formula  symmetry  system  theory  remark  result
Ta4Cu3  P6/mmm  -  PET-OMAD-S (machine-learned potential)  -  enthalpy of formation 0.02 eV/atom
TiCuNi4  R3m  -  SevenNet-l3i5 (machine-learned potential)  -  enthalpy of formation -0.22 eV/atom
MgGa5(100) surface  C2/m  9.1 Å film  DFT (PBEsol)  -  theoretical band gap 0.00 eV
Ga3AlAs3Sb(11-20) surface  R3m  8.2 Å film  HSEsol  -  theoretical smallest direct gap 1.838 eV
CaPt3P(100) surface  I4mm  8.0 Å film  HSE06 hybrid DFT  doubtful: it includes the strain energy of another functional's geometry  surface energy γ 1.15 J m-2
L12 Fe3Ge  -  Zn atom occupying a Ge lattice site, 25% Zn  TM  -  DOS within ~0.4 eV of E_F 0.551 states/eV per atom; spin polarisation near the Fermi level -31.99 %; net spin magnetic moment per cell 27 μB; largest on-site spin moment 2.284 μB
AgAlS2(11-20) surface  R-3m  12.3 Å film  DFT (PBEsol)  -  surface energy γ 0.55 J m-2
Mn3FeNi2  P4/mmm  -  LDA+SOC  -  magnetic moment 1.85 μB per atom
WTe2  P-6m2  -  HSE06 hybrid DFT  doubtful  orientationally averaged effective hole mass (harmonic average) 0.531 m0
Ba3Zn2P4  C2/m  -  SevenNet-l3i5 (machine-learned potential)  -  bulk modulus 40 GPa
TiAuIn2  P4/mmm  -  SOGGA  -  DOS within ~0.4 eV of E_F 0.529 states/eV per atom
SnGeSi2O8  P1  -  LAK  -  CBM effective mass 0.60 m0
CdMg3Zn2O6  Cm  -  HSE06@PBE  -  theoretical band gap 3.12 eV
Ta5Sn  Cmmm  -  r²SCAN+SOC  -  volume per atom 18.4 A^3/atom
YCo2BGe  -  slab cut parallel to the (100) plane, about 7 Å thick (on the ordered crystal's own axes), with Ni for the outermost Co  r2SCAN meta-GGA  -  DOS within ~0.2 eV of E_F 0.594 states/eV per atom
Cr3AgO8  P-1  Mn atom occupying a Cr lattice site (6-fold site), 1 in 9  r²SCAN+rVV10  -  net spin magnetic moment per cell 10 μB; largest on-site spin moment 3.318 μB